DFT results

DFT (LDA) predicts that Zn4SSe2Te (space group Pmm2, no. 25) has a volume of 22.2 Å3/atom.
CAM-B3LYP predicts that ordered Ge0.6Si0.4 (space group R-3m, no. 166) (+1.5% biaxial strain parallel to (0001)) has a volume of 22.2 Å3/atom.
MS-B86bl gives ordered Sn0.25Si0.75 (space group Pmmn, no. 59) a volume of 23.6 Å3/atom.
DFT-PBEsol predicts that Cs2Li2SnO4 (cesium lithium tin oxide) (space group C2/m, no. 12) has a volume of 14.8 Å3/atom.
DFT-PBEsol predicts that BGa4P4Sb (space group R3m, no. 160) has a volume of 19.8 Å3/atom.
WC gives LiCa2NSe (space group P4/mmm, no. 123) a volume of 18.2 Å3/atom.
rev-vdW-DF2 gives NbVMo2 intermetallic (space group Fm-3m, no. 225) a volume of 15.5 Å3/atom.
DFT-PBEsol predicts that InGa5P3Sb3 (space group P3m1) has a volume of 25.1 Å3/atom.
DFT-HSE06 predicts that La2Pt4ZnAg3 intermetallic (space group C222, no. 21) (+1% biaxial strain parallel to (100)) has a volume of 20.9 Å3/atom.
WC gives Sb2InGaS6 (space group R3, no. 146) a volume of 23.2 Å3/atom.
HSE12 gives HfTiP (hafnium titanium phosphide) (space group P-62m, no. 189) a volume of 15.8 Å3/atom.
MS2 predicts that CdSc2Ag (space group P4/mmm) has a volume of 20.6 Å3/atom.